Calculated properties

Calculations on P replacing Si paired with vanadium replacing Si in 4H-SiC (4H polytype, charge +1, spin 1/2, on the quasi-cubic site of Si and the quasi-cubic site of Si, about C1 symmetry, nucleus: Si with 4 C at 1.87 to 1.89 Å, 3.1 Å from the atom with the most spin) with PBEsol on HSE06 geometries (remark: the isotropic part lacks core polarization) yield an isotropic hyperfine constant a(²⁹Si) of -34.8 MHz and an axial spin-dipolar term b of the ²⁹Si A-tensor (A∥ = a_iso + 2b) of -2.27 MHz.
Calculations on a substitutional F impurity in diamond (C) (charge -1, C3v symmetry, atom: the defect's F, with 1 C as neighbours) with DFT-r2SCAN yield an on-site IFC along the stiffest principal axis (rest of the lattice fixed) of 47.1 eV/Å², an on-site IFC (intermediate axis, other atoms fixed) of 10.3 eV/Å² and a smallest eigenvalue of the on-site force-constant matrix with all other atoms held fixed of 9.75 eV/Å².
Calculations on the surface step CHC* → CH* + C* over Al/Cu-terminated θ-CuAl2(101) with optB88-vdW//rev-vdW-DF2 (remark: not checked against measurements; the surface itself rearranges) yield a reaction energy for separately adsorbed reactants and products of 0.33 eV.
Calculations on the exchange reaction GaH2(CH3)(g) + SiH4(g) → GaH3(g) + SiH3CH3(g) with transition-state theory with Eckart tunneling on CCSD(T)//ωB97X-D3(BJ) (remark: not checked against measurements; its basis overbinds saddles with such heavy atoms, so the barrier is probably too low) yield a log10 of the high-pressure-limit rate constant (cm³ molecule⁻¹ s⁻¹) at 100 °C of -29.6, a log10 of the high-pressure-limit rate constant (cm³ molecule⁻¹ s⁻¹) at 200 °C of -26.2, a log10 of the high-pressure-limit rate constant (cm³ molecule⁻¹ s⁻¹) at 300 °C of -23.9 and a log10 of the high-pressure-limit rate constant (cm³ molecule⁻¹ s⁻¹) at 400 °C of -22.2.